Simulation summary

According to transition-state theory on ωB97M-V//r²SCAN+rVV10, the reaction O-H* + MoO2Cl2 → O-MoO2Cl* + HCl at a full inhibitor layer of (dimethylamino)trimethylsilane (bound by SiMe3(NMe2) + H* → SiC3H9* + C2H7N; 2.8 per nm²), less one molecule per cell, on amorphous SiO2 with 4.1 OH per nm² (1.45 nm² cell, gas at 10 Pa) (remark: not checked against measurements; one patch of a glass that a learned potential made; the slab has a lower form; with estimated vibrations) has a Arrhenius activation energy of the reaction from the adsorbed state (400 °C) of 0.87 eV, a log10 of the rate constant of the reaction from the adsorbed state in s⁻¹ (400 °C) of 6.7, a log10 of the reverse rate constant in s⁻¹ (400 °C) of 8.9, a Arrhenius activation energy of desorption of the gaseous product (400 °C) of 0.27 eV, a log10 of the rate constant of desorption of the gaseous product in s⁻¹ (400 °C) of 13.0 and a log10 of the reaction probability per collision (400 °C) of -6.8.

At the transition-state theory on ωB97M-V//r²SCAN+rVV10 level, the reaction N-H* + Hf(NMe2)4 → N-Hf(NMe2)3* + HNMe2 (Hf(NMe2)4 = tetrakis(dimethylamido)hafnium) at a full inhibitor layer of acetylacetone (enol) (bound by Hacac + NH2* → C5H7O2* + NH3; 3.4 per nm²), less one molecule per cell, on NH₂/NH-terminated amorphous Si₃N₄ (4.3 NH₂/nm², 4.3 NH/nm²) (1.16 nm² periodic slab, gas held at 10 Pa) (remark: not checked against measurements; its edge-sharing tetrahedra may be unusually reactive; one patch of a glass that a learned potential made; the slab has a lower form; with estimated vibrations) shows a Arrhenius activation energy of the reaction from the adsorbed state (250 °C) of 2.14 eV, a log10 of the rate constant of the reaction from the adsorbed state in s⁻¹ (250 °C) of -7.5, a log10 of the reverse rate constant in s⁻¹ (250 °C) of 7.8 and a log10 of the reaction probability per collision (250 °C) of -21.0.

At the transition-state theory on optB88-vdW//r²SCAN+rVV10 level, the reaction Hf(NMe2)4 → C8H23HfN4* + H* (by C-H scission; Hf(NMe2)4 = tetrakis(dimethylamido)hafnium) at a full inhibitor layer of butanal (bound by butanal → C4H7O* + ½ H2; 3.8 per nm²), less one molecule per cell, on clean (0001) surface of ruthenium (1.57 nm² periodic slab, gas held at 10 Pa) (remark: not checked against measurements; with estimated vibrations) shows a Arrhenius activation energy of the reaction from the adsorbed state (250 °C) of 0.47 eV, a log10 of the rate constant of the reaction from the adsorbed state in s⁻¹ (250 °C) of 8.5, a log10 of the reverse rate constant in s⁻¹ (250 °C) of 7.8 and a log10 of the reaction probability per collision (250 °C) of -5.7.

According to transition-state theory on rev-vdW-DF2//r²SCAN+rVV10, the reaction O-H* + MoO2Cl2 → O-MoO2Cl* + HCl at a full inhibitor layer of acetic acid (bound by AcOH + OH* → C2H3O2* + H2O; 3.4 per nm²) on amorphous WO3 with 4.1 OH per nm² (a model of tungsten's native oxide) (1.46 nm² cell, gas at 10 Pa) (remark: not checked against measurements; an unconfirmed saddle; one patch of a glass that a learned potential made; with estimated vibrations) has a Arrhenius activation energy of the reaction from the adsorbed state (400 °C) of 1.49 eV, a log10 of the rate constant of the reaction from the adsorbed state in s⁻¹ (400 °C) of 2.0, a log10 of the reverse rate constant in s⁻¹ (400 °C) of 8.1 and a log10 of the reaction probability per collision (400 °C) of -11.0.

At the transition-state theory on r²SCAN+rVV10 level, the reaction HfCp(NMe2)3 → C11H22HfN3* + H* (by C-H scission; HfCp(NMe2)3 = (cyclopentadienyl)tris(dimethylamido)hafnium) at a full inhibitor layer of acetic acid (bound by AcOH → C2H3O2* + ½ H2; 7.4 per nm²), less one molecule per cell, on bare W(110) (1.48 nm² cell, gas at 10 Pa) (remark: not checked against measurements; with estimated vibrations) shows a Arrhenius activation energy of the reaction from the adsorbed state (250 °C) of 2.25 eV, a log10 of the prefactor of the reaction from the adsorbed state in s⁻¹ (250 °C) of 8.2, a log10 of the rate constant of the reaction from the adsorbed state in s⁻¹ (250 °C) of -13.4 and a log10 of the reaction probability per collision (250 °C) of -28.7.

At the transition-state theory on HSE06-D3(BJ)//r²SCAN+rVV10 level, the reaction O-H* + CoCp(CO)2 → O-Co(CO)2* + CpH (CoCp(CO)2 = dicarbonyl(cyclopentadienyl)cobalt) on amorphous Al₂O₃ with 7.2 OH per 100 Å² of surface (1.11 nm² periodic slab, gas held at 10 Pa) (remark: r2SCAN+rVV10 missed its lab check on sticking probabilities; includes a surface proton's move; one patch of a glass that a learned potential made; the slab has a lower form) shows a Arrhenius activation energy of the reaction from the adsorbed state (250 °C) of 1.48 eV and a log10 of the rate constant of the reaction from the adsorbed state in s⁻¹ (250 °C) of -1.4.

At the transition-state theory on rev-vdW-DF2//r²SCAN+rVV10 level, the reaction Si(nPr)Cl3 → Si(nPr)Cl2* + Cl* (Si(nPr)Cl3 = trichloro(propyl)silane) on pristine (100) surface of TiN (1.16 nm² periodic slab, gas held at 10 Pa) (remark: this method missed its lab check on sticking probabilities) shows a Arrhenius activation energy of the reaction from the adsorbed state (250 °C) of 0.17 eV, a log10 of the rate constant of the reaction from the adsorbed state in s⁻¹ (250 °C) of 11.3, a log10 of the reverse rate constant in s⁻¹ (250 °C) of 9.4 and a log10 of the forward rate per site in s⁻¹, ignoring the reverse reaction (250 °C) of 4.2.

At the transition-state theory on ωB97M-V//r²SCAN+rVV10 level, the reaction O-H* + Mo(NtBu)2(NMe2)2 → O-Mo(NtBu)2(NMe2)* + HNMe2 (Mo(NtBu)2(NMe2)2 = bis(tert-butylimido)bis(dimethylamido)molybdenum) on hydroxylated monoclinic ZrO2(-111), with 4.5 bridging OH per nm² (1.33 nm² cell, gas at 10 Pa) (remark: r2SCAN+rVV10 missed its lab check on sticking probabilities; a lower path may exist; includes a rearrangement of the surface) shows a Arrhenius activation energy of the reaction from the adsorbed state (250 °C) of 0.85 eV and a log10 of the rate constant of the reaction from the adsorbed state in s⁻¹ (250 °C) of 5.0.

According to transition-state theory on ωB97M-V//r²SCAN+rVV10, the reaction FC6H4NH2 → FC6H4NH2* (which only swaps a proton with the surface) on amorphous HfO₂ with 6.7 OH per 100 Å² of surface (1.19 nm² periodic slab, gas held at 10 Pa) (remark: r2SCAN+rVV10 missed its lab check on sticking probabilities; a lower path may exist; one patch of a glass that a learned potential made; the saddle may be that of another motion; the step only swaps a proton, and leaves the molecule whole) has a Arrhenius activation energy of the reaction from the adsorbed state (250 °C) of 1.20 eV, a log10 of the rate constant of the reaction from the adsorbed state in s⁻¹ (250 °C) of 1.5 and a log10 of the forward rate per site in s⁻¹, ignoring the reverse reaction (250 °C) of 0.7.

At the transition-state theory on HSE06-D3(BJ)//r²SCAN+rVV10 level, the reaction Ru(CO)3(dmbd·H)* + H2 → RuH(CO)3* + dmbd·H2 on amorphous Ta2O5 with 4.7 OH per nm², carrying the product of O-H* + Ru(dmbd)(CO)3 → O-Ru(CO)3(dmbd·H)* (1.27 nm² cell, gas at 10 Pa) (remark: not checked against measurements; a higher saddle may lie on the way; one patch of a glass that a learned potential made; the precursor's own reaction is doubtful; the slab has a lower form) shows a Arrhenius activation energy of the reaction from the adsorbed state (250 °C) of 0.59 eV, a log10 of the rate constant of the reaction from the adsorbed state in s⁻¹ (250 °C) of 5.0, a log10 of the reverse rate constant in s⁻¹ (250 °C) of 5.7 and a log10 of the reaction probability per collision (250 °C) of -7.2.

At the transition-state theory on r²SCAN+rVV10 level, the reaction Mo(PhEt)2 → C16H19Mo* + H* (by C-H scission; Mo(PhEt)2 = bis(ethylbenzene)molybdenum) at a full inhibitor layer of (dimethylamino)trimethylsilane (bound by SiMe3(NMe2) → SiC5H14N* + ½ H2; 2.0 per nm²) on clean (110) surface of molybdenum (1.54 nm² periodic slab, gas held at 10 Pa) (remark: not checked against measurements; an unconfirmed saddle; with estimated vibrations) shows a Arrhenius activation energy of the reaction from the adsorbed state (250 °C) of 0.90 eV, a log10 of the prefactor of the reaction from the adsorbed state in s⁻¹ (250 °C) of 12.5, a log10 of the rate constant of the reaction from the adsorbed state in s⁻¹ (250 °C) of 3.7 and a log10 of the reverse rate constant in s⁻¹ (250 °C) of 1.2.

According to transition-state theory on rev-vdW-DF2//r²SCAN+rVV10, the reaction [C2H5S]* + HfCp(NMe2)3 → NMe2* + [C2H5S]Hf(C5H5)(NMe2)2 (HfCp(NMe2)3 = (cyclopentadienyl)tris(dimethylamido)hafnium) at a full inhibitor layer of ethanethiol (bound by EtSH → C2H5S* + ½ H2; 6.1 per nm²) on bare Cu(111) (1.48 nm² cell, gas at 10 Pa) (remark: not checked against measurements; a higher saddle may lie on the way; a surface atom is drawn up, over an unknown barrier; an inhibitor lifts off the surface, over an unknown barrier; an unconfirmed saddle; with estimated vibrations) has a Arrhenius activation energy of the reaction from the adsorbed state (250 °C) of 2.51 eV, a log10 of the rate constant of the reaction from the adsorbed state in s⁻¹ (250 °C) of -14.4, a log10 of the reverse rate constant in s⁻¹ (250 °C) of 11.1 and a log10 of the reaction probability per collision (250 °C) of -30.2.